First-principles data

Within r2SCAN+rVV10, the reaction Ga-O + HF → Ga-F + H-O of one molecule with one Ga-O bond in Ga₂O₃ in the amorphous state (at one 1.84 Å bond picked as typical, with the attacked Ga bonded to 5 O, and the leaving O to 3 Ga at angles of 99° and 129° to the bond, with the molecule beside it, before it reacts) (remark: a learned potential made the glass; other bonds change too) is found to have a distance of the departing oxygen atom from the attacked gallium atom of 1.84 Å, a Ga–F_mol distance at the attacked Ga of 2.82 Å, a d(F_molecule–H_transferred) of 1.01 Å and a distance between the leaving O and the transferred H of 3.89 Å.